With r²SCAN+U, we obtain for Mn3PaO8 (C2/m) a total spin magnetic moment with spin-orbit coupling of 10.00 μB per formula unit.

Calculations on AcF6H2 (C2/m) with r²SCAN yield a total spin magnetic moment with spin-orbit coupling of 1.00 μB per formula unit.

With r²SCAN, we obtain for Hf2SnY (Cmcm) a total spin magnetic moment with spin-orbit coupling of 0.16 μB per formula unit.

Calculations on La5GaSn2 (I4/mcm) with r²SCAN yield a total spin magnetic moment with spin-orbit coupling of 2.73 μB per formula unit.

With r²SCAN+U, we obtain for NaCo2TeO6 (R3) a total spin magnetic moment with spin-orbit coupling of 3.00 μB per formula unit.

With r²SCAN, we obtain for B2Hf2Ru (P4/mbm) a total spin magnetic moment with spin-orbit coupling of 0.05 μB per formula unit.

Calculations on Ge6Os7Sc4 (Im-3m) with r²SCAN yield a total spin magnetic moment with spin-orbit coupling of 0.00 μB per formula unit.

Calculations on Y4Fe3IrSi4 (P-4m2) with r²SCAN yield a total spin magnetic moment with spin-orbit coupling of 0.71 μB per formula unit.

Calculations on PtSn2Y6 (P-62m) with r²SCAN yield a total spin magnetic moment with spin-orbit coupling of 3.22 μB per formula unit.

Calculations on BaO12W4 (Im-3m) with r²SCAN+U yield a total spin magnetic moment with spin-orbit coupling of 0.00 μB per formula unit.

Calculations on La2Mg2Sb3 (C2/m) with r²SCAN+rVV10 yield a total spin magnetic moment with spin-orbit coupling of 0.16 μB per formula unit.

With r²SCAN, we obtain for GaHf6Sn (Pm-3) a total spin magnetic moment with spin-orbit coupling of 0.33 μB per formula unit.

Calculations on Ir4V3W (Cmmm) with r²SCAN yield a total spin magnetic moment with spin-orbit coupling of 0.67 μB per formula unit.

With r²SCAN+rVV10, we obtain for AcCl18Nb6 (R-3) a total spin magnetic moment with spin-orbit coupling of 1.00 μB per formula unit.

Calculations on HfSc14Zr (Amm2) with r²SCAN yield a total spin magnetic moment with spin-orbit coupling of 7.83 μB per formula unit.

With r²SCAN+rVV10, we obtain for AsAuLa4Te2 (P2/m) a total spin magnetic moment with spin-orbit coupling of 0.21 μB per formula unit.

Calculations on IrSi2Y3 (Pnma) with r²SCAN yield a total spin magnetic moment with spin-orbit coupling of 0.57 μB per formula unit.

Calculations on La6AuIn5 (Immm) with r²SCAN yield a total spin magnetic moment with spin-orbit coupling of 0.09 μB per formula unit.

With r²SCAN+rVV10, we obtain for Ba6Sb2PSe (P21/c) a total spin magnetic moment with spin-orbit coupling of 0.96 μB per formula unit.

With r²SCAN, we obtain for O12SbY6 (R-3) a total spin magnetic moment with spin-orbit coupling of 1.00 μB per formula unit.

With r²SCAN+U, we obtain for O12SbTl2U3 (C2/m) a total spin magnetic moment with spin-orbit coupling of 0.94 μB per formula unit.

With r²SCAN, we obtain for F8KTl2 (C2/m) a total spin magnetic moment with spin-orbit coupling of 1.00 μB per formula unit.

With r²SCAN, we obtain for AuSb2Sc5 (Pbam) a total spin magnetic moment with spin-orbit coupling of 1.53 μB per formula unit.

With r²SCAN, we obtain for La5SiSn2 (Pbam) a total spin magnetic moment with spin-orbit coupling of 2.69 μB per formula unit.